Task: estimate the HSE12 result for a (10$\bar{1}$0)-oriented surface of trigonal Pb$_2$Sn$_4$S$_3$Se$_3$ (space group P$\bar{3}$m1) (d$_{slab}$ = 3.6 Å).
Answer: calculated min. direct gap 1.335 eV

Q: What does r2SCAN give for a neutral Ga-on-Pt antisite (site 1 of 3) in Ca2MnPt4Ga3 (space group P-4m2) (30-atom cell, from the pure elements)?
A: The energy of formation is 1.54 eV.

Q: What does WC give for a (100)-oriented surface of tetragonal BaMg$_2$AuSi (space group I4mm) (d$_{slab}$ = 9.1 Å)?
A: The WF is 3.21 eV.

Task: estimate the AM05 result for monoclinic Co$_2$PtNi$_3$Al$_6$ (space group P2/m).
Answer: density of states within about 0.4 eV of the Fermi energy 0.528 states/eV per atom, spin polarisation of the electronic states near the Fermi level -0.03 % and maximum atom-resolved spin moment 0.354 Bohr magnetons

Task: estimate the r²SCAN+rVV10 result for a substitutional zinc impurity at the manganese site (Zn$_{Mn}$) in cubic TiMnRuAl (space group F$\bar{4}$3m) (substitution level 1/8) (remark: doubtful).
Answer: density of states within about 0.4 eV of the Fermi energy 0.702 states/eV per atom, spin polarisation of the electronic states near the Fermi level -25.92 %, total spin magnetic moment of the cell 21.37 Bohr magnetons and maximum atom-resolved spin moment 3.604 Bohr magnetons

Q: What does HSE06@PBE give for a neutral Se vacancy in a sheet of Sn3S4Se2 (27-atom cell)?
A: The calculated largest spacing between adjacent energy levels near the Fermi level is 1.408 eV and the calculated ε(lowest unoccupied) − ε(highest occupied) is 1.408 eV.

Task: estimate the HSE06 result for a substitutional hafnium impurity at the yttrium site (Hf$_{Y}$) (site 3 of 4) in orthorhombic Y$_4$CuSn$_8$ (space group Pmm2) (substitution level 1/8).
Answer: substitution energy E$_{sub}$ 1.34 eV

Task: estimate the SevenNet-l3i5 (machine-learned potential) result for a (110)-oriented surface of L10 CoNi (d$_{slab}$ = 3.4 Å).
Answer: surface energy per unit area 2.05 J m-2

Q: What does MS0 give for orthorhombic Hg$_2$MgO$_3$ (space group Cmc2$_1$) (remark: doubtful: it includes the strain energy of another functional's geometry)?
A: The formation energy per atom is -1.07 eV atom⁻¹.

Q: What does LAK give for tetragonal AuSO$_4$ (space group I$\bar{4}$) (remark: doubtful: the average over energy may be far from the value at the Fermi level itself, and can even change the other way)?
A: The density of states within about 0.4 eV of the Fermi energy is 0.421 states/eV per atom.

Task: estimate the r²SCAN+D3(BJ) result for a sheet of ZrSnS3Se (space group Pmn21) (5 layers) (remark: doubtful).
Answer: IP 6.51 eV

Task: estimate the HSE12s result for rhombohedral LaY$_4$ (space group R$\bar{3}$m).
Answer: density of states within about 0.4 eV of the Fermi energy 1.409 states/eV per atom

Q: What does r2SCAN give for S substituting for B in ZrFe3B2 (space group P6/mmm) (1 in 12) (remark: doubtful: it includes the strain energy of another functional's geometry)?
A: The substitution energy E$_{sub}$ is 0.24 eV.

Q: What does PBEsol give for tetragonal Mg$_2$ZnSnSe$_4$ (space group I$\bar{4}$2m)?
A: The directional harmonic mean hole mass ⟨1/m$_h$*⟩⁻¹ is 0.665 m₀, the elastic modulus C$_{11}$ is 63.31 GPa, the elastic modulus C$_{12}$ is 43.68 GPa, the elastic modulus C$_{13}$ is 42.26 GPa, the elastic modulus C$_{33}$ is 43.59 GPa and the elastic modulus C$_{44}$ is 3.01 GPa.

Q: What does LDA give for a two-dimensional structure of HfTiV$_2$Se$_8$?
A: The WF is 5.55 eV.

Q: What does HSE06 give for a neutral copper interstitial (Cu$_{i}$) in cubic ScCu$_6$O$_8$ (space group Fm$\bar{3}$m) (relative to the pure elements, supercell of 60 atoms) (remark: doubtful: it includes the strain energy of another functional's geometry)?
A: The energy of formation is 1.96 eV.